Simulation summary

compound & symmetry & system & theory & remark & result \\
\hline
4H-SiC & - & magnesium–silicon defect pair (MgSi–SiC), on the quasi-cubic site of C and the quasi-cubic site of Si, net spin 1 μB at charge -1 and 0 μB at charge -2 & DFT-r2SCAN & the pair isn't bound at some charges; such values missed their lab check & lattice relaxation energy in charge state -1, starting from the relaxed structure of charge state -2 0.30 eV; S (q = -1, from the q = -2 geometry) 4.6; effective vibrational quantum ħΩ at charge -1 along the generalized coordinate Q between charge states -1 and -2 55 meV; lattice relaxation energy in charge state -2, starting from the relaxed structure of charge state -1 0.30 eV; S (q = -2, from the q = -1 geometry) 4.5; effective vibrational quantum ħΩ at charge -2 along the generalized coordinate Q between charge states -1 and -2 57 meV \\
θ-Al2O3 & C2/m, #12 & interstitial hydrogen (H_i), total magnetic moment 0 μB for q = +1 and 1 μB for q = 0 & DFT-HSE06 & one charge is never the lowest (negative U); from an extrapolated curve; such values missed their lab check & lattice relaxation energy in charge state 0, starting from the relaxed structure of charge state +1 2.82 eV; S (q = 0, from the q = +1 geometry) 37 \\
diamond cubic Si & Fd-3m & interstitial Si, net spin 1 μB at charge +1 and 0 μB at charge 0, in a metastable form at charge 0 & DD-r²SCAN & one charge is never the lowest (negative U); such values missed their lab check & lattice relaxation energy in charge state +1, starting from the relaxed structure of charge state 0 0.42 eV; lattice relaxation energy in charge state 0, starting from the relaxed structure of charge state +1 0.21 eV \\
wurtzite GaN & P63mc & Cd on Ga's site next to a vacancy of Ga, net spin 2 μB at charge 0 and 3 μB at charge -1, in a metastable form at charge 0 & DD-r²SCAN & the same atoms are lower as another defect; may be a broken-symmetry spin state; the spin is unsure; such values missed their lab check & lattice relaxation energy in charge state 0, starting from the relaxed structure of charge state -1 0.59 eV; S (q = 0, from the q = -1 geometry) 15; effective vibrational quantum ħΩ at charge 0 along the generalized coordinate Q between charge states 0 and -1 34 meV; lattice relaxation energy in charge state -1, starting from the relaxed structure of charge state 0 0.48 eV; S (q = -1, from the q = 0 geometry) 12; effective vibrational quantum ħΩ at charge -1 along the generalized coordinate Q between charge states 0 and -1 33 meV \\
alpha-quartz SiO2 & - & phosphorus–vacancy defect pair (PSi–VSi), spin-polarized, total moment 1 μB at charge state 0 and 0 μB at charge state -1, not the lowest-energy structure but a metastable one at charge state 0 & DFT-HSE06 & such values missed their lab check & lattice relaxation energy in charge state 0, starting from the relaxed structure of charge state -1 1.07 eV; S (q = 0, from the q = -1 geometry) 18; effective vibrational quantum ħΩ at charge 0 along the generalized coordinate Q between charge states 0 and -1 48 meV; lattice relaxation energy in charge state -1, starting from the relaxed structure of charge state 0 1.86 eV; S (q = -1, from the q = 0 geometry) 29; effective vibrational quantum ħΩ at charge -1 along the generalized coordinate Q between charge states 0 and -1 58 meV \\
m-HfO2 & - & tungsten–vacancy defect pair (WHf–VHf), total magnetic moment 2 μB for q = +2 and 1 μB for q = +1 & HISS & the same atoms are lower as another defect; the pair isn't bound at some charges; such values missed their lab check & lattice relaxation energy in charge state +2, starting from the relaxed structure of charge state +1 1.61 eV; S (q = +2, from the q = +1 geometry) 49; effective vibrational quantum ħΩ at charge +2 along the generalized coordinate Q between charge states +2 and +1 29 meV; lattice relaxation energy in charge state +1, starting from the relaxed structure of charge state +2 1.72 eV; S (q = +1, from the q = +2 geometry) 50; effective vibrational quantum ħΩ at charge +1 along the generalized coordinate Q between charge states +2 and +1 30 meV \\